Computed values

When an O atom (bonded to 1 In, 1 Ga and 1 Zn; to 1 In, 1 Ga and 2 Zn without the defect; 1.92 Å from the defect) at interstitial H (charge -1; as a hydroxyl; nearest metals Ga at 2.4 Å, In at 2.5 Å, In at 2.7 Å, In at 2.9 Å and In at 3.1 Å) in amorphous InGaZnO4 is calculated with r²SCAN (remark: such values missed their lab check; a learned potential made the glass; metals trap two of the electrons, and in HSE06 such forms are almost never as stable as charge +1; includes a lasting rearrangement of the glass), the quadrupole coupling C_Q of ¹⁷O is 4.48 MHz and the field-gradient asymmetry η is 0.82.